Computed values

PBEsol gives the (110) surface plane of Co-Ga-Al compound Co4Ga3Al (P4/mmm) (film thickness 10.0 Å) a mean nearest-neighbour (NN) spacing of 2.415 Å, a slab thickness d between the centres of the outermost atoms of 8.424 Å and a separation of the closest pair of atoms of 2.356 Å.
PBEsol gives the (100) surface plane of Pr2NBi (P4/nmm) (film thickness 4.6 Å) a WF of 2.86 eV.
r2SCAN+rVV10 gives a P atom occupying a Mo lattice site in epsilon-MoO3 (1 out of 8) a total magnetization of the cell of 1 μB and a largest single-site spin moment (m_max) of 0.610 μB.
r2SCAN-L predicts that a Ni atom occupying a Cu lattice site (site 4 of 4) in Co-Cu compound CoCu (P3m1) (25% Ni doping) has an electronic DOS in a window of about ±0.4 eV centered on the Fermi energy of 0.821 states/eV per atom, a spin polarization around the Fermi energy of -46.51 %, a total magnetization of the cell of 6.694 μB and a largest single-site spin moment (m_max) of 1.735 μB.
HSE06 gives the (100) surface plane of Mg-In-Al compound MgInAl (P4/nmm) (film thickness 7.7 Å) a WF of 3.79 eV.
SevenNet-0 (machine-learned potential) gives a Co atom occupying a Si lattice site in iridium silicide Ir3Si (I4/mcm) (1 out of 8) a substitution energy E_sub of 2.31 eV.
HSE06 predicts that the (110) surface plane of strontium lead selenide SrPbSe2 (P4/mmm) (film thickness 18.4 Å) has an E_vac − E_CBM of 2.84 eV.
PBEsol+DMFT predicts that a slab model of the (110) surface of Mn-Au-Zn compound MnAu2Zn (~9 Å thick, outermost Au replaced by Ag) has a calculated band gap of 0.00 eV.
PET-OMat-S (machine-learned potential) predicts that the La-In-Bi compound LaIn3Bi2 (C2/c) has an E_form of -0.31 eV atom⁻¹.
PBEsol predicts that the (110) surface plane of Hf-Rh-In compound Hf4RhIn (P4/mmm) (film thickness 6.8 Å) has an electronic DOS in a window of about ±0.2 eV centered on the Fermi energy of 0.969 states/eV per atom.
HSE06 predicts that the (100) surface of Ga3N2P (Imm2) (8.5 Å film) has a calculated band gap of 2.41 eV.
r2SCAN predicts that Te substituting for Se in a sheet of TaSe2 (1 in 24) has a WF of 5.50 eV.
PBEsol gives the yttrium gallium selenide Y3GaSe2 (Immm) an electronic DOS in a window of about ±0.2 eV centered on the Fermi energy of 0.229 states/eV per atom.
PBEsol predicts that TaV2C2 (R-3m) has an electronic DOS in a window of about ±0.4 eV centered on the Fermi energy of 0.536 states/eV per atom.
BEEF-vdW predicts that a Sb atom occupying a Se lattice site (site 2 of 4) in AgBSe2 (P1) (1 out of 16) has a total magnetization of the cell of 1 μB.
r2SCAN predicts that LiTlSe2 (I-42d) has a lattice constant a of 6.019 Å and a lattice parameter c of 12.06 Å.